Computed values

ordered Hf0.125Ti0.875N [#225]
functional: DFT-HSE06
theoretical band gap: 0.0 eV

Cu1 F2 O3 W1 [#11]
functional: DFT-HSE06
theoretical band gap: 4.4 eV

Br1 Cl3 Cu1 Fr2 [#107]
functional: DFT-HSE06
theoretical band gap: 0.8 eV

Al1 P2 Rb3 [#72]
functional: DFT-HSE06
theoretical band gap: 1.3 eV

Cl3 H2 Na1 [#11]
functional: DFT-HSE06
theoretical band gap: 6.7 eV

YFe2Ga3 [Cmcm]
functional: DFT-r2SCAN
theoretical band gap: 0.0 eV

K2Ag2TiS4 [C222]
functional: DFT-HSE06
theoretical band gap: 2.4 eV

Be1 K1 Mn1 Te3 [#63]
functional: DFT-HSE06
theoretical band gap: 0.0 eV

Br2 Cl5 Cu2 K3 [#139]
functional: DFT-HSE06
theoretical band gap: 0.0 eV

Na3CoH6 [Pnma]
functional: DFT-HSE06
theoretical band gap: 4.5 eV

K4 Mn1 Np3 O12 [#229]
functional: DFT-HSE06
theoretical band gap: 3.0 eV

Mn2 O9 Ra3 Ru1 [#160]
functional: DFT-HSE06
theoretical band gap: 1.8 eV

Cd1 Np4 O12 [#2]
functional: DFT-HSE06
theoretical band gap: 2.9 eV

Eu1 Li2 Se4 Si1 [#121]
functional: DFT-r2SCAN
theoretical band gap: 0.7 eV

yttrium niobate [#141]
functional: DFT-r2SCAN
theoretical band gap: 4.6 eV
measured: YNbO4 (C2/c): band gap = 4.1 eV

zirconium molybdate [#163]
functional: r²SCAN+rVV10
theoretical band gap: 3.5 eV